First-principles data

crystal & symmetry & method & result \\
\hline
Sc$_{3}$HfPt$_{2}$ intermetallic & #26 & r2SCAN & mean Bader basin volume (Sc) 11.7 Å³; mean Bader basin volume (Hf) 17.0 Å³; mean Bader basin volume (Pt) 34.4 Å³ \\
Mg4Ag5Au & C2/m & r2SCAN & mean Bader basin volume (Mg) 6.1 Å³; mean Bader basin volume (Ag) 24.6 Å³; mean Bader basin volume (Au) 29.7 Å³ \\
CaAu2Ga & Pnma & r2SCAN & mean Bader basin volume (Ca) 13.7 Å³; mean Bader basin volume (Au) 26.1 Å³; mean Bader basin volume (Ga) 15.5 Å³ \\
Ag$_{2}$NbO$_{2}$(PO$_{4}$) & #12 & r2SCAN & mean Bader basin volume (Ag) 19.2 Å³; mean Bader basin volume (Nb) 9.4 Å³; mean Bader basin volume (P) 2.8 Å³; mean Bader basin volume (O) 13.8 Å³ \\
thallium platinum sulfide Tl$_{2}$PtS$_{2}$ & #55 & r2SCAN & mean Bader basin volume (Tl) 27.6 Å³; mean Bader basin volume (Pt) 19.4 Å³; mean Bader basin volume (S) 23.6 Å³ \\
Ba2NiRuO6 & Fm-3m & r2SCAN+U & mean Bader basin volume (Ba) 20.6 Å³; mean Bader basin volume (Ni) 8.6 Å³; mean Bader basin volume (Ru) 9.2 Å³; mean Bader basin volume (O) 11.7 Å³ \\
Y$_{5}$ScCu$_{6}$ intermetallic & #71 & r2SCAN & mean Bader basin volume (Y) 16.6 Å³; mean Bader basin volume (Sc) 12.2 Å³; mean Bader basin volume (Cu) 24.3 Å³ \\
actinium iron nitride AcFeN$_{3}$ & #12 & r2SCAN & mean Bader basin volume (Fe) 15.5 Å³; mean Bader basin volume (Ac) 25.0 Å³; mean Bader basin volume (N) 14.9 Å³ \\
CsYVS4 & P21/m & r2SCAN+rVV10 & mean Bader basin volume (Cs) 38.1 Å³; mean Bader basin volume (Y) 15.0 Å³; mean Bader basin volume (V) 10.0 Å³; mean Bader basin volume (S) 31.9 Å³ \\
Sc2HfZr & R3m & r2SCAN & mean Bader basin volume (Sc) 15.2 Å³; mean Bader basin volume (Hf) 32.3 Å³; mean Bader basin volume (Zr) 31.2 Å³ \\
barium bismuth gallium oxide Ba$_{2}$BiGaO$_{6}$ & #225 & r2SCAN & mean Bader basin volume (Ba) 21.5 Å³; mean Bader basin volume (Bi) 12.0 Å³; mean Bader basin volume (Ga) 7.1 Å³; mean Bader basin volume (O) 12.8 Å³ \\
SiAs & #36 & r2SCAN+rVV10 & mean Bader basin volume (Si) 15.1 Å³; mean Bader basin volume (As) 30.9 Å³ \\
Sc$_{4}$SbTe$_{3}$ & #65 & r2SCAN+rVV10 & mean Bader basin volume (Sc) 12.5 Å³; mean Bader basin volume (Sb) 37.9 Å³; mean Bader basin volume (Te) 38.0 Å³ \\
calcium vanadium oxide CaV$_{2}$O$_{5}$ & #59 & r2SCAN+U & mean Bader basin volume (Ca) 11.8 Å³; mean Bader basin volume (V) 7.8 Å³; mean Bader basin volume (O) 14.5 Å³ \\
Ba$_{3}$Pd intermetallic & #63 & r2SCAN+rVV10 & mean Bader basin volume (Ba) 45.0 Å³; mean Bader basin volume (Pd) 44.1 Å³ \\
Pb2Cu(OH)4Cl2 & P4mm & r2SCAN+U+rVV10 & mean Bader basin volume (Pb) 23.6 Å³; mean Bader basin volume (Cu) 9.7 Å³; mean Bader basin volume (O) 15.0 Å³; mean Bader basin volume (H) 2.4 Å³; mean Bader basin volume (Cl) 29.6 Å³ \\
Tl2Ca3I8 & C2/m & r2SCAN+rVV10 & mean Bader basin volume (Tl) 34.1 Å³; mean Bader basin volume (Ca) 14.6 Å³; mean Bader basin volume (I) 53.3 Å³ \\
chromium ruthenium antimonide CrRuSb$_{6}$ & #12 & r2SCAN+rVV10 & mean Bader basin volume (Cr) 13.8 Å³; mean Bader basin volume (Ru) 19.7 Å³; mean Bader basin volume (Sb) 28.7 Å³ \\
NaLiIrF6 & P-31c & r2SCAN & mean Bader basin volume (Na) 8.2 Å³; mean Bader basin volume (Li) 3.0 Å³; mean Bader basin volume (Ir) 12.2 Å³; mean Bader basin volume (F) 15.0 Å³ \\
Co2Ni2Pt7 & P-1 & r2SCAN & mean Bader basin volume (Co) 9.9 Å³; mean Bader basin volume (Ni) 10.1 Å³; mean Bader basin volume (Pt) 16.2 Å³ \\
yttrium gallium silicide Y$_{4}$Ga$_{5}$Si$_{2}$ & #10 & r2SCAN & mean Bader basin volume (Y) 16.6 Å³; mean Bader basin volume (Ga) 23.9 Å³; mean Bader basin volume (Si) 22.6 Å³ \\
C$_{9}$H$_{14}$N$_{2}$O$_{2}$ & #4 & r2SCAN+rVV10 & mean Bader basin volume (C) 7.3 Å³; mean Bader basin volume (H) 6.3 Å³; mean Bader basin volume (O) 18.4 Å³; mean Bader basin volume (N) 11.8 Å³ \\
K4(O2)6Br & Im-3 & r2SCAN & mean Bader basin volume (K) 20.8 Å³; mean Bader basin volume (Br) 47.0 Å³; mean Bader basin volume (O) 13.8 Å³ \\
GeTe$_{2}$ & #43 & r2SCAN+rVV10 & mean Bader basin volume (Ge) 19.9 Å³; mean Bader basin volume (Te) 43.9 Å³ \\
KDy2Cl7 & P21/c & r2SCAN+rVV10 & mean Bader basin volume (K) 21.9 Å³; mean Bader basin volume (Dy) 15.0 Å³; mean Bader basin volume (Cl) 30.5 Å³ \\
Lu$_{2}$PoO$_{2}$ & #139 & r2SCAN & mean Bader basin volume (Lu) 13.5 Å³; mean Bader basin volume (Po) 41.2 Å³; mean Bader basin volume (O) 12.7 Å³ \\
Mn2GeSe4 & Pnma & r2SCAN & mean Bader basin volume (Mn) 12.8 Å³; mean Bader basin volume (Ge) 15.8 Å³; mean Bader basin volume (Se) 30.7 Å³ \\
C$_{13}$H$_{10}$N$_{2}$O$_{2}$ & #2 & r2SCAN+rVV10 & mean Bader basin volume (C) 10.1 Å³; mean Bader basin volume (H) 5.7 Å³; mean Bader basin volume (O) 17.1 Å³; mean Bader basin volume (N) 19.0 Å³ \\
PaSeBr$_{2}$ & #11 & r2SCAN+rVV10 & mean Bader basin volume (Pa) 21.4 Å³; mean Bader basin volume (Se) 36.5 Å³; mean Bader basin volume (Br) 39.3 Å³ \\
Ca6N3HCl2 & P-3m1 & r2SCAN & mean Bader basin volume (Ca) 13.3 Å³; mean Bader basin volume (N) 20.8 Å³; mean Bader basin volume (H) 16.3 Å³; mean Bader basin volume (Cl) 28.3 Å³ \\
VFeRhGa & F-43m & r2SCAN & mean Bader basin volume (V) 9.8 Å³; mean Bader basin volume (Fe) 12.3 Å³; mean Bader basin volume (Rh) 17.5 Å³; mean Bader basin volume (Ga) 12.3 Å³ \\
francium osmium fluoride FrOsF$_{6}$ & #148 & r2SCAN & mean Bader basin volume (Fr) 40.2 Å³; mean Bader basin volume (Os) 10.4 Å³; mean Bader basin volume (F) 16.5 Å³ \\